Calculated properties

When Mg3MnSe2Te2 in R3m is calculated with r²SCAN (remark: not the ground state), the lowest optical phonon at the zone centre (negative if imaginary) is 30.67 cm⁻¹. When orthorhombic ordered Hg₀.₅Zn₀.₅S in Pna2₁, no. 33 (+2% biaxial (001) strain at constant perpendicular cell length) is calculated with HSE06, the lowest optical phonon at the zone centre (negative if imaginary) is 33.45 cm⁻¹. When CrNi3 in Pm-3m (on the lattice of CrIr3) is calculated with HSEsol (remark: doubtful: the cells may be in different spin or electronic states, so their differences needn't come from the stated change), the lowest optical phonon at the zone centre (negative if imaginary) is 120.7 cm⁻¹. When pirquitasite (Ag₂ZnSnS₄) in I-4, no. 82 is calculated with PET-MAD-S 1.6 (machine-learned potential), the lowest optical phonon at the zone centre (negative if imaginary) is 33.91 cm⁻¹. We ran r²SCAN on rhombohedral ordered Sn₀.₅Ge₂.₅C in R3m, no. 160 (+0.75% biaxial strain parallel to (0001)) and found that its lowest optical phonon at the zone centre (negative if imaginary) is 52.80 cm⁻¹. We ran MACE-MPA-0 (machine-learned potential) on tetragonal ZrRh₂Li in P4/mmm, no. 123 and found that its lowest optical phonon at the zone centre (negative if imaginary) is 109.1 cm⁻¹. We ran HSE06 on orthorhombic Nb in Fddd, no. 70 (+1.5% biaxial (010) strain at constant perpendicular cell length) and found that its lowest optical phonon at the zone centre (negative if imaginary) is 33.20 cm⁻¹. When orthorhombic ordered PbHf₀.₅Ti₀.₅O₃ in Imm2, no. 44 is calculated with PBEsol, the lowest optical phonon at the zone centre (negative if imaginary) is 25.42 cm⁻¹, the mean electronic relative permittivity is 6.711 and the long-wavelength refractive index (mean over directions) is 2.591. When cubic Rb₃TeF in Pm-3m, no. 221 (+3% biaxial (001) strain at constant perpendicular cell length) is calculated with r²SCAN, the lowest optical phonon at the zone centre (negative if imaginary) is 42.37 cm⁻¹. We ran WC on tetragonal ordered Ga₀.₅Al₀.₅N in P4/mmm, no. 123 (at 6 GPa) and found that its lowest optical phonon at the zone centre (negative if imaginary) is 239.0 cm⁻¹. We ran PBEsol on tetragonal CsKOsO₄ in I-4, no. 82 (cell parameters taken from CsRbOsO₄) and found that its lowest optical phonon at the zone centre (negative if imaginary) is 52.17 cm⁻¹, its mean electronic relative permittivity is 2.456 and its long-wavelength refractive index (mean over directions) is 1.567. We ran PET-OMAD-S (machine-learned potential) on orthorhombic SrGe₄Se₂S₃ in Immm, no. 71 and found that its lowest optical phonon at the zone centre (negative if imaginary) is -116.2 cm⁻¹.